Simulation summary

## SiO2 on 4H-SiC(1-100), mean line of the regular O atoms inside the amorphous SiO2 in a stack
PBEsol on HSE06 geometries results
remark: one small model of the interface
standard deviation over atoms of the initial-state O 1s shift: 0.18 eV

## TiN(001)/a-SiO2/TiN(001) stack with 1.7 extra O atoms per nm², mean line of the regular O atoms 3 to 5.5 Å from the metal in the amorphous SiO2 in a stack
PBEsol on r2SCAN geometries results
remark: one small model of the interface
standard deviation over atoms of the initial-state O 1s shift: 0.20 eV

## amorphous In-Ga-Zn oxide (In:Ga:Zn = 2:1:2), 91 O atoms, defect-free, quenched sample 4
r²SCAN results
remark: not checked against measurements; a learned potential made the glass
standard deviation over atoms of the initial-state O 1s shift: 0.34 eV
lowest initial-state O 1s binding-energy shift (relative to their mean): -0.77 eV
highest initial-state O 1s binding-energy shift (relative to their mean): 0.84 eV

## HfO2/SiO2 on Si(001) (model 2), mean line of the regular O atoms inside the amorphous SiO2 on the channel's lower face in a stack
PBEsol on HSE06 geometries results
remark: one small model of the interface
standard deviation over atoms of the initial-state O 1s shift: 0.23 eV